Calculated properties

crystal, space group, system, theory, remark, result
BiO9Sb3, "P2_1/m, no. 11", "W at the Sb position (WSb), site 2a: 0 0 0", hybrid DFT (HSE06), -, (+1/0) thermodynamic transition level above the valence band edge 3.26 eV; (+1/0) thermodynamic transition level below the conduction band edge 0.43 eV; (0/−1) thermodynamic transition level above the valence band edge 3.49 eV; (0/−1) thermodynamic transition level below the conduction band edge 0.19 eV
double perovskite Ca2FeO6Sb(010), -, "terminated by 2 O, with Ca beneath, from the bulk band edges", hybrid DFT (HSE06), -, EA 3.9 eV
Lu3Cu4Si4, Immm, "(121) surface, ending in Cu over Si", DFT (r2SCAN), -, tensile surface stress τ averaged over in-plane directions 1.0 N/m
Al3Cl12Dy, "P3_112, no. 151", "O at the Cl position (OCl), 6c site (0.28, 0.13, 0.38)", r²SCAN+rVV10 with HSE06 band edges, -, full width at half maximum of the emission band at 300 K for electron capture at charge 0 0.66 eV
Ba2Mg(BO3)2, R-3m, "(01-15) surface, ending in O over 2 O, from the bulk band edges", hybrid DFT (HSE06), -, EA -0.7 eV
BiSbMgO6, "P4_2/mnm, no. 136", random solid solution, DFT (r2SCAN), -, heat of formation -1.7 eV atom⁻¹
Te, "R-3, no. 148", "substitutional Br atom (BrTe), in the growth environment that most promotes this defect", r²SCAN+rVV10 with HSE06 band edges, further charges may be stable, formation energy (E_F = E_g/2) 1.10 eV
K2NiO2(110), "I4/mmm, no. 139", "K2NiO2-terminated, with K2NiO2 beneath, from the bulk band edges", r²SCAN+U, -, EA 2.2 eV